DFT results

compound, symmetry, case, measured, theory, remark, result
Mg2N2Zn, C2/m, -, -, PBEsol, -, volume per atom 13.2 Å3/atom
GePrSi, Imma, -, -, PBEsol, "doubtful: the cells may differ in a second way, such as a distortion that only some of them made, so their differences needn't come from the stated change", magnetic moment 0.73 Bohr magnetons per atom
Ga3AlP3Sb, R3m, "(11-20) surface, 6.0 Å film", -, r2SCAN, -, E_vac − E_CBM 4.86 eV
Ba3CaIr2O9, P-3m1, "neutral nitrogen at an interstitial site, calculated in a cell of 30 atoms", -, HSE06, -, DOS spin polarization near EF -98.88 %; M_tot per cell 7 μB; largest on-site spin moment 1.100 μB
GeSi3, P31m, "neutral lithium at an interstitial site, supercell size: 72 atoms, chemical potential limit: Si-rich", -, SevenNet-0 (machine-learned potential), -, formation energy -0.31 eV
As2Ga3InP2, R3m, "selenium-on-phosphorus substitution (next to 3 Ga and 1 In), site fraction 1/8", -, PBEsol, -, computed highest occupied to lowest unoccupied eigenvalue gap 0.000 eV
cotunnite PbCl2, Pnma, -, "formation enthalpy -359.1 kJ/mol (C23, 298 K)", HSE06, -, ΔEf -1.20 eV/atom
Cl4ORe, I4, -, -, HISS, -, computed largest energy gap near the Fermi level 2.502 eV; computed highest occupied to lowest unoccupied eigenvalue gap 2.502 eV; largest on-site spin moment 0.439 μB
Al2C2MnMo3, Cm, -, -, BEEF-vdW, -, average DOS within approximately ±0.4 eV of the Fermi level 0.506 states/eV per atom; DOS spin polarization near EF -17.82 %; largest on-site spin moment 2.077 μB
Ge5Se5SnTe, P3m1, "neutral tin vacancy, 48 atoms per supercell, pure elements as reference", -, PET-MAD-S 1.6 (machine-learned potential), doubtful: it relaxed to a cell whose proportions differ from the given one's by over 8%, formation energy 0.08 eV
AuIrSn4, P4/mmm, -, -, PET-OMat-S (machine-learned potential), -, frequency of the lowest Γ-point optical mode (negative values denote imaginary frequencies) 58.57 cm-1
N3YZr2, I4/mmm, -, -, r2SCAN+D3(BJ), -, average DOS within approximately ±0.2 eV of the Fermi level 0.257 states/eV per atom